Calculated properties

Task: estimate the rev-vdW-DF2 result for the reaction of adsorbed Ta(CH3CH(CH2)CH3)Cl4 with adsorbed H to give adsorbed TaCl4 and CH3CH(CH3)CH3 on Al-terminated Al3Ta(110).
Answer: Ta-C distance in the transition state (breaking bond) 2.48 Å, C-H distance in the transition state (forming bond) 1.44 Å, magnitude of the transition state's imaginary frequency (rigid slab) 787 cm-1, net Bader charge on the adsorbate in the transition state -1.92 e and zero-point correction to the forward barrier 0.00 eV

Q: What does rev-vdW-DF2 give for the Langmuir–Hinshelwood reaction of Ta(CH3)2(NH)Cl2* with H* yielding Ta(CH3)(NH)Cl2* and CH4* on N-terminated epsilon-TaN(10-11) (remark: a lower path, on which other bonds change too, may exist; a reactant or product has no intact minimum)?
A: The Ta-C distance in the transition state (breaking bond) is 2.35 Å, the C-H distance in the transition state (forming bond) is 1.49 Å, the magnitude of the transition state's imaginary frequency (rigid slab) is 930 cm-1 and the net Bader charge on the adsorbate in the transition state is -0.77 e.